r2SCAN+U gives AgV(SO4)2 in No. 12 an electron mass (along b) of 1.3 m_e and an electron mass (at 3° from the normal to the bc plane) of 9.6 m_e.
r2SCAN+rVV10 gives Rb2Tl2PbBr6 in C2/m an electron mass (along b) of 0.38 m_e, an electron mass (at 12° from the normal to the ab plane) of 0.40 m_e and an electron mass (at 12° from a) of 1.7 m_e.
r2SCAN+rVV10 predicts that C4H6N2O in C2/c has an electron mass (at 10° from the normal to the ab plane) of 4.7 m_e, an electron mass (along b) of 5.8 m_e and an electron mass (at 10° from a) of 10 m_e.
r2SCAN+rVV10 predicts that rhodium(III) bromide in No. 163 has an electron mass (in the ab plane) of 4.2 m_e and an electron mass (along c) of 1.7 m_e.
r2SCAN+rVV10 gives Tl4ThTe4 in No. 12 an electron mass (along b) of 0.59 m_e, an electron mass (at 7° from [10−1]) of 0.70 m_e and an electron mass (at 12° from [101]) of 0.86 m_e.
r2SCAN predicts that LaTiS3 in No. 62 has an electron mass (along b) of 0.62 m_e, an electron mass (along a) of 1.3 m_e and an electron mass (along c) of 2.8 m_e.
r2SCAN predicts that Na4Bi3InS8 in R-3m has an electron mass (in the ab plane) of 0.34 m_e and an electron mass (along c) of 0.42 m_e.
r2SCAN gives LiY3SiS7 in No. 173 an electron mass (in the ab plane) of 1.0 m_e and an electron mass (along c) of 0.74 m_e.
r2SCAN+U gives lead manganite in No. 15 an electron mass (along b) of 5.6 m_e, an electron mass (at 7° from c) of 5.7 m_e and an electron mass (at 7° from the normal to the bc plane) of 9.9 m_e.
r2SCAN gives Rb7Au5O2 in No. 71 an electron mass (along b) of 0.25 m_e, an electron mass (along a) of 0.56 m_e and an electron mass (along c) of 0.60 m_e.
r2SCAN+U predicts that TlFeIrO6 in No. 149 has an electron mass (in the ab plane) of 1.5 m_e and an electron mass (along c) of 2.9 m_e.
r2SCAN gives LaNpN3 in No. 74 an electron mass (along b) of 0.86 m_e, an electron mass (along c) of 0.90 m_e and an electron mass (along a) of 1.1 m_e.
r2SCAN+rVV10 predicts that RaClF in No. 129 has an electron mass (in the ab plane) of 0.45 m_e and an electron mass (along c) of 0.92 m_e.
r2SCAN+U gives strontium hexaferrite (SrFe12O19) an electron mass (in the ab plane) of 4.0 m_e and an electron mass (along c) of 5.2 m_e.
r2SCAN predicts that Na3Sc3GeO8 in No. 166 has an electron mass (in the ab plane) of 0.44 m_e and an electron mass (along c) of 1.4 m_e.
r2SCAN+rVV10 predicts that Gd2(C3H2O6)3·6H2O in R32 has an electron mass (in the ab plane) of 13 m_e.
r2SCAN gives Rb2ZrMo3O12 in No. 15 an electron mass (along c) of 0.95 m_e and an electron mass (along b) of 2.8 m_e.
r2SCAN gives NaPbVO5 in No. 15 an electron mass (at 2° from c) of 0.57 m_e, an electron mass (along b) of 1.1 m_e and an electron mass (at 2° from the normal to the bc plane) of 2.0 m_e.
r2SCAN+U predicts that Na2AlCrF8 in Cmmm has an electron mass (along c) of 2.1 m_e.
r2SCAN+rVV10 gives Rb2PaPu2Se6 in No. 12 an electron mass (along a) of 13 m_e and an electron mass (along b) of 21 m_e.
r2SCAN+rVV10 predicts that Cs2YGaBr6 in No. 14 has an electron mass (at 12° from the normal to the ab plane) of 0.81 m_e, an electron mass (along b) of 0.90 m_e and an electron mass (at 12° from a) of 1.2 m_e.
r2SCAN+rVV10 gives In2S3 in Cm an electron mass (at 3° from the normal to the bc plane) of 0.39 m_e, an electron mass (along b) of 0.41 m_e and an electron mass (at 3° from c) of 0.48 m_e.
r2SCAN predicts that K5NpO5 in No. 5 has an electron mass (along b) of 0.64 m_e, an electron mass (at 4° from c) of 1.5 m_e and an electron mass (at 4° from the normal to the bc plane) of 1.9 m_e.
r2SCAN predicts that Ho3PON4 in No. 140 has an electron mass (in the ab plane) of 1.2 m_e and an electron mass (along c) of 0.73 m_e.
r2SCAN+rVV10 predicts that AgGaSnSe4 in No. 82 has an electron mass (in the ab plane) of 0.16 m_e and an electron mass (along c) of 0.25 m_e.
r2SCAN+rVV10 predicts that K2NpO2Cl4 in No. 12 has an electron mass (along b) of 2.2 m_e.
r2SCAN predicts that sodium aluminium diphosphate in No. 14 has an electron mass (at 5° from a) of 0.49 m_e and an electron mass (across that direction) of 0.52 m_e.
r2SCAN+U gives NaMgMn2O4 in P-1 an electron mass (at 11° from [101]) of 1.5 m_e, an electron mass (at 7° from b) of 4.2 m_e and an electron mass (at 30° from a) of 47 m_e.
r2SCAN+rVV10 predicts that Hg2SeO2F2 in No. 13 has an electron mass (normal to the bc plane) of 0.68 m_e, an electron mass (along c) of 3.3 m_e and an electron mass (along b) of 9.5 m_e.
r2SCAN predicts that AgMgInF6 in No. 102 has an electron mass (in the ab plane) of 0.53 m_e and an electron mass (along c) of 0.52 m_e.
r2SCAN+rVV10 predicts that C28H24N2O4S2 in No. 2 has an electron mass (along b) of 1.7 m_e and an electron mass (at 8° from [10−1]) of 15 m_e.
r2SCAN+U+rVV10 predicts that HgWCl4 in No. 2 has an electron mass (at 18° from a) of 1.6 m_e, an electron mass (at 11° from [01−1]) of 5.9 m_e and an electron mass (at 21° from [1−1−1]) of 21 m_e.